Compound  Case  Functional  Remark  Result
elementary step HCO* + * → CO* + H* on Ir(100)  -  rev-vdW-DF2  this method missed its lab check; the saddle is mainly another motion than the bond's breaking  forward barrier E_a,fwd, referenced to the adsorbed reactant 0.71 eV
the reaction Ru(acac)2(CO)2* → Ru(CH3C(O)CHC(CH2)O)(acac)(CO)2* + H* on Ru(0001) precovered with 5.0 CH3 per nm²  1.59 nm² cell, acac: acetylacetonate  optB88-vdW//rev-vdW-DF2  the same calculation in rev-vdW-DF2 missed its lab check on clean surfaces' barriers  forward barrier E_a,fwd, referenced to the adsorbed reactant 0.30 eV; transition-state energy relative to that on the clean surface, both referenced to the gas phase 1.07 eV
the reaction CH3N* → CH3* + N* on Al-terminated NiAl(100)  -  RPBE//rev-vdW-DF2  -  forward barrier E_a,fwd, referenced to the adsorbed reactant 1.74 eV
the reaction SiH3Br* → SiH2Br* + H* on Mo/Si-terminated tetragonal MoSi2(110)  -  optB88-vdW//rev-vdW-DF2  the same calculation in rev-vdW-DF2 missed its lab check; it probably has a faster way to split; the saddle is mainly another motion than the bond's breaking; further bonds break past the saddle  forward barrier E_a,fwd, referenced to the adsorbed reactant 0.54 eV; TS energy vs. gas-phase reactant -1.16 eV
MoO(acac)(ad) → Mo(acac)(ad) + O(ad) on molybdenum (110)  acac: acetylacetonate  RPBE//rev-vdW-DF2  -  forward barrier E_a,fwd, referenced to the adsorbed reactant 0.88 eV
reaction AlH(N(CH3)2)2* → Al(N(CH3)2)2* + H* on Al/Cu-terminated θ-CuAl2(101)  -  r2SCAN+rVV10//rev-vdW-DF2  the same calculation in rev-vdW-DF2 missed its lab check  forward barrier E_a,fwd, referenced to the adsorbed reactant 0.49 eV; TS energy vs. gas-phase reactant -2.21 eV
Rh(hfac)(CO)₂* → Rh(CF₃C(O)CC(CF₃)O)(CO)₂* + H* on Rh(211) with 5.6 CH₃ nm⁻² preadsorbed  1.78 nm² cell, hfac: hexafluoroacetylacetonate  RPBE//rev-vdW-DF2  the reactant is unbound in this method, so this means little  forward barrier E_a,fwd, referenced to the adsorbed reactant 1.57 eV
reaction Ru(C6H6)(chd)* → Ru(chd)* + C6H6* on Al-terminated RuAl(100) precovered with 22.3 Ru per nm²  1.61 nm² cell, chd: 1,3-cyclohexadiene  optB88-vdW//rev-vdW-DF2  the same calculation in rev-vdW-DF2 missed its lab check on clean surfaces' barriers; the surface itself rearranges; an adsorbate's ring lies on the surface, and has nearly left its metal; it may split as it lands; the saddle has no imaginary mode on a rigid slab; the program warned about an electronic state; the search may have missed a lower arrangement of the layer; an earlier saddle may be higher  forward barrier E_a,fwd, referenced to the adsorbed reactant 0.04 eV
reaction Hf(N(CH3)2)4(NH3)* → Hf(N(CH3)2)4(NH2)* + H* on Hf/N-terminated HfN(100)  -  optB88-vdW//rev-vdW-DF2  the same calculation in rev-vdW-DF2 missed its lab check; further bonds break past the saddle  forward barrier E_a,fwd, referenced to the adsorbed reactant 1.49 eV
loss of one H atom from adsorbed CH₃CH₂CH₂ to the Si/Ti-terminated Ti₅Si₃(0001) surface, leaving CH₃CHCH₂* and H*  -  rev-vdW-DF2  this method missed its lab check; the program warned about an electronic state  forward barrier E_a,fwd, referenced to the adsorbed reactant 0.86 eV
Si₃H₈* → SiH₃SiHSiH₃* + H* on NiSi(111) (Ni/Si-terminated) with 1.3 nm⁻² of preadsorbed N,N'-diisopropylacetamidinate  1.54 nm² cell, iPr-amd: N,N'-diisopropylacetamidinate  rev-vdW-DF2  this method missed its lab check on clean surfaces' barriers; an adsorbed state may be short-lived; only a state on top of the layer, and a chemisorbed one may have been missed; it may split as it lands; a lower path, on which other bonds change too, may exist  forward barrier E_a,fwd, referenced to the adsorbed reactant 0.46 eV
the reaction TiF4* → TiF3* + F* on Si/Ti-terminated C54-TiSi2(131) (axes a < b < c)  -  r2SCAN+rVV10//rev-vdW-DF2  the same calculation in rev-vdW-DF2 missed its lab check; the barrier may be too low, as DFT didn't follow the whole path  forward barrier E_a,fwd, referenced to the adsorbed reactant 0.36 eV; TS energy vs. gas-phase reactant -2.55 eV
elementary step Al(CH₃)₃F* + * → Al(CH₃)₃* + F* on Pt(111)  -  RPBE//rev-vdW-DF2  a bond is so stretched that an adsorbate may be little more than its pieces  forward barrier E_a,fwd, referenced to the adsorbed reactant 1.55 eV
SiH₂I₂* → SiH₂I* + I* on F-precovered, Si-terminated NbSi₂(101̄2) (16.3 F/nm²)  1.53 nm² cell  r2SCAN+rVV10//rev-vdW-DF2  the same calculation in rev-vdW-DF2 missed its lab check on clean surfaces' barriers; the surface itself rearranges; it may split as it lands; the layer has a lower arrangement that the search missed; the layer rearranges into a higher form than its reference, and a lower one may exist; may include a further rebuilding of the surface; only an estimate, as no saddle converged  forward barrier E_a,fwd, referenced to the adsorbed reactant 2.44 eV
splitting of adsorbed SiH₃CH₃ into adsorbed SiH₂CH₃ and one hydrogen adatom on Si-terminated Mo₃Si(110) with silicon predeposited at an areal density of 8.9 atoms/nm²  1.35 nm² cell  r2SCAN+rVV10//rev-vdW-DF2  the same calculation in rev-vdW-DF2 missed its lab check on clean surfaces' barriers; the barrier may be too low, as DFT didn't follow the whole path  forward barrier E_a,fwd, referenced to the adsorbed reactant 0.34 eV; reverse barrier height, E_b,rev, from products at infinite separation on the surface 1.53 eV; TS energy vs. gas-phase reactant -0.02 eV
surface reaction Cu(C₂H₅)* → Cu(C₂H₄)* + H* over η2-CuAl(001) (Al/Cu termination, b < c < a setting)  -  optB88-vdW//rev-vdW-DF2  the same calculation in rev-vdW-DF2 missed its lab check; the barrier may be too low, as DFT didn't follow the whole path  forward barrier E_a,fwd, referenced to the adsorbed reactant 1.04 eV